PBE0-D3(BJ)//ωB97X-D3(BJ) predicts that gaseous CuCl(NMe3) (name: chloro(trimethylamine)copper) (remark: not checked against measurements; the ion is at best metastable) has a VDE of the anion of 0.73 eV.

CCSD(T)//ωB97X-D3(BJ) predicts that gaseous Se(NH2)2 (name: diamidoselenium) (remark: not checked against measurements; the ion is at best metastable) has a VDE of the anion of 1.20 eV.

ωB97M-V//ωB97X-D3(BJ) predicts that gaseous TaFCl2 (name: dichlorofluorotantalum) (remark: not checked against measurements) has a VDE of the anion of 1.45 eV.

B2GP-PLYP-D3(BJ)//ωB97X-D3(BJ) gives gaseous FeCp (name: (cyclopentadienyl)iron) (remark: not checked against measurements) a VDE of the anion of 0.66 eV.

ωB97M-V//ωB97X-D3(BJ) predicts that gaseous (SiCl3)2O (name: hexachlorodisiloxane) (remark: not checked against measurements) has a VDE of the anion of 3.00 eV.

CCSD(T)//ωB97X-D3(BJ) gives gaseous BCl(PH3) (name: chloro(phosphine)boron) (remark: not checked against measurements) a vertical detachment energy of the rearranged anion of 0.77 eV.

ωB97M-V//ωB97X-D3(BJ) gives gaseous IrCl2Br2 (name: dibromodichloroiridium) (remark: not checked against measurements) a VDE of the anion of 4.89 eV.

PBE0-D3(BJ)//ωB97X-D3(BJ) predicts that gaseous CrO2F (name: fluorodioxochromium) (remark: not checked against measurements) has a VDE of the anion of 3.64 eV.

CCSD(T)//ωB97X-D3(BJ) predicts that gaseous BH3(PH3) (name: trihydrido(phosphine)boron) (remark: not checked against measurements; the ion is at best metastable) has a vertical detachment energy of the anion (weakly bound fragments) of 2.49 eV.

B2GP-PLYP-D3(BJ)//ωB97X-D3(BJ) gives gaseous CF3CF=CHF (name: (Z)-1,2,3,3,3-pentafluoropropene) (remark: not checked against measurements; the ion is twisted about the double bond; the ion is at best metastable) a VDE of the anion of 1.48 eV.

ωB97M-V//ωB97X-D3(BJ) gives gaseous MoCpMe(CO)3 (name: tricarbonyl(cyclopentadienyl)(methyl)molybdenum) (remark: not checked against measurements; spin-contaminated) a vertical detachment energy of the rearranged anion of 2.61 eV.

ωB97M-V//ωB97X-D3(BJ) predicts that gaseous InMe2(dmp) (name: (3-dimethylaminopropyl)dimethylindium (DADI)) (remark: not checked against measurements; the ion is at best metastable) has a vertical detachment energy of the rearranged anion of 1.07 eV.

B2GP-PLYP-D3(BJ)//ωB97X-D3(BJ) gives gaseous HfI3 (name: hafnium triiodide) (remark: not checked against measurements; a ground state's spin is unsure; probably a little low, as the bonds to iodine come out too short) a VDE of the anion of 1.45 eV.

B2GP-PLYP-D3(BJ)//ωB97X-D3(BJ) gives gaseous Y(EtCp) (name: (ethylcyclopentadienyl)yttrium) (remark: not checked against measurements; spin-contaminated) a VDE of the anion of 0.26 eV.

CCSD(T)//ωB97X-D3(BJ) predicts that gaseous N2H (name: diazenyl radical) (remark: not checked against measurements) has a vertical detachment energy of the anion (weakly bound fragments) of 0.79 eV.

B2GP-PLYP-D3(BJ)//ωB97X-D3(BJ) predicts that gaseous Ru(acac)(CO) (name: (acetylacetonato)(carbonyl)ruthenium) (remark: not checked against measurements; a ground state's spin is unsure; not a one-electron transition, so may not be a spectrum's first strong band) has a VDE of the anion of 2.03 eV.

CCSD(T)//ωB97X-D3(BJ) predicts that gaseous CrOBr3 (name: tribromooxochromium) (remark: not checked against measurements; a large triples correction; spin-contaminated) has a VDE of the anion of 4.64 eV.

PBE0-D3(BJ)//ωB97X-D3(BJ) predicts that gaseous Fe(OH) (name: hydroxoiron) (remark: not checked against measurements) has a VDE of the anion of 1.15 eV.

CCSD(T)//ωB97X-D3(BJ) predicts that gaseous OsCl (name: osmium monochloride) (remark: not checked against measurements) has a VDE of the anion of 2.36 eV.

r²SCAN-D4//ωB97X-D3(BJ) gives gaseous SiF3(Me-amd) (name: (N,N'-dimethylacetamidinato)trifluorosilane) (remark: not checked against measurements; the ion is at best metastable) a VDE of the anion of 1.36 eV.

PBE0-D3(BJ)//ωB97X-D3(BJ) gives gaseous Zn(dmae)2 (name: bis(2-dimethylaminoethoxo)zinc) (remark: not checked against measurements; the ion is at best metastable) a VDE of the anion of 0.66 eV.

CCSD(T)//ωB97X-D3(BJ) gives gaseous OsF4 (name: osmium tetrafluoride) (remark: not checked against measurements) a VDE of the anion of 4.19 eV.

r²SCAN-D4//ωB97X-D3(BJ) gives gaseous PtOCl (name: chlorooxoplatinum) (remark: not checked against measurements) a VDE of the anion of 3.79 eV.

ωB97M-V//ωB97X-D3(BJ) predicts that gaseous Mo(NtBu)(NH2)2 (name: diamido(tert-butylimido)molybdenum) (remark: not checked against measurements) has a VDE of the anion of 0.80 eV.